ZrMoN (P4/nmm, no. 129)
functional: r2SCAN
formation energy: -1.27 eV/atom

LiTeBr4 (Cccm, no. 66)
functional: r2SCAN+rVV10
formation energy: -0.79 eV/atom

bartelkeite (PbFeGe3O7(OH)2·H2O)
functional: r2SCAN+U
formation energy: -1.59 eV/atom

Li4Mn3Ti5O16 (Cm, no. 8)
functional: r2SCAN+U
formation energy: -2.77 eV/atom

MgRuSn2 (Cmcm)
functional: r2SCAN+rVV10
formation energy: -0.21 eV/atom

RbNi5Sb3 (Cmcm, no. 63)
functional: r2SCAN
formation energy: -0.17 eV/atom

Bi6O8S (C2/m)
functional: HSE06
formation energy: -0.96 eV/atom

Ba3Y4O9 (R32, no. 155)
functional: r2SCAN
formation energy: -3.46 eV/atom

FeB-type thorium monosilicide
functional: r2SCAN
formation energy: -0.72 eV/atom
measured: formation enthalpy = -126 kJ/mol (298 K)

LaRuGa2 (Pnma, no. 62)
functional: r2SCAN
formation energy: -0.64 eV/atom

ZnMn3O7 (R-3)
functional: r2SCAN
formation energy: -1.94 eV/atom

Ca2Ga3 (Immm, no. 71)
functional: r2SCAN
formation energy: -0.48 eV/atom

Sn2Sb2Te4S (P-3m1, no. 164)
functional: HSE06+D3
formation energy: -0.23 eV/atom

KCd2Ge2 (I4/mmm)
functional: r2SCAN
formation energy: -0.14 eV/atom

Sr24Ca7SnO32 (R3m, no. 160)
functional: PBE0
formation energy: -2.75 eV/atom

Bi4Te5S (Cm)
functional: HSE06+D3
formation energy: -0.26 eV/atom

AgMnF4 (P21/c)
functional: r2SCAN+U
formation energy: -2.28 eV/atom

clinopyroxene SrMnGe2O6
functional: r2SCAN+U+rVV10
formation energy: -2.32 eV/atom

Pt2Au13 (P-1, no. 2)
functional: r2SCAN
formation energy: 0.01 eV/atom

SiS4O14 (P2_1/c, no. 14)
functional: r2SCAN
formation energy: -1.40 eV/atom

SiTe (Cmcm)
functional: optB86b-vdW
formation energy: 0.04 eV/atom

As2SO6 (P2_12_12, no. 18)
functional: r2SCAN+rVV10
formation energy: -1.33 eV/atom
measured: As2SO6 (phase not stated): formation enthalpy = -1194.3 kJ/mol (298.15 K)

Sc4GaS2 (Cmcm, no. 63)
functional: r2SCAN
formation energy: -1.45 eV/atom

Na2SrI4 (Cmmm, no. 65)
functional: r2SCAN+rVV10
formation energy: -1.66 eV/atom

Zn2AlO2N (Cmc2_1, no. 36)
functional: r2SCAN
formation energy: -1.69 eV/atom

Sc2Hf3N4 (R-3m, no. 166)
functional: r2SCAN
formation energy: -1.83 eV/atom

Ca8TiSn15O40 (Cm, no. 8)
functional: HSE06
formation energy: -2.06 eV/atom

Ba2W2N5 (P2_1/c, no. 14)
functional: r2SCAN
formation energy: -0.91 eV/atom

strontium zinc tungstate (P2_1/c, no. 14)
functional: r2SCAN
formation energy: -2.71 eV/atom

PtS (P42/mmc)
functional: r2SCAN
formation energy: -0.55 eV/atom
measured: formation enthalpy = -81.6 kJ/mol (cooperite)

TiMo2C2 (C2/c, no. 15)
functional: r2SCAN
formation energy: -0.41 eV/atom

Ruddlesden–Popper NaNdTiO4 (P4/nmm, no. 129)
functional: HSE06
formation energy: -3.06 eV/atom